First-principles data

HSE gives Te at the Se position (next to 4 Cd) in Cd2ZnS2Se (R3) (1 in every 4 substituted) a calculated widest gap in the density of states around EF of 1.671 eV and a calculated gap between the highest occupied and lowest unoccupied levels of 1.671 eV.